Simulation summary

Q: What does HSE06 ΔSCF on r²SCAN+rVV10 geometries give for an F atom (in F5W; bonded to W, and to Al of the surface; F-W 2.00 Å, F-surface Al 1.99 Å) of reacted WF6 (split into F5W (on Al and O) and F (on Al)) on clean amorphous Al2O3 surface (adsorbed at an areal density of 0.90/nm²) (remark: its lab check passed, but had no case like this; one small patch, and a learned potential made the glass; other products may be lower; less sure, as electrons probably drifted into a level that the hole pulls down)?
A: The F 1s core-level binding energy (CLBE, from the surface's pre-adsorption vacuum level, aligned to one measured peak) is 691.59 eV.